With BEEF-vdW on rev-vdW-DF2 geometries, we obtain for an ordered monolayer of the thiol C12H23F3S (R-SH → RS* + H*, R = 12,12,12-trifluorododecyl, H* on a surface anion) on bare GaN(10-10) (3.04 molecules per nm², 1 per cell) (remark: this kind of calculation missed its lab check; such changes were mostly too negative) a work function shift ΔΦ on coating (vacuum-level step, excluding band bending) of 0.75 eV.
Calculations on a free-standing (110) slab, 0.95 nm thick, of cubic AlSc in Pm-3m (4 atomic layers thick, [001] transport at 300 K, states projected onto atom-centered spheres) with r2SCAN yield a G_layer/G_total (ballistic, layer 1 from the top, Al/Sc) of 25.8 %, a G_layer/G_total (ballistic, layer 2 from the top, Al/Sc) of 24.3 %, a G_layer/G_total (ballistic, layer 3 from the top, Al/Sc) of 24.2 % and a G_layer/G_total (ballistic, layer 4 from the top, Al/Sc) of 25.7 %.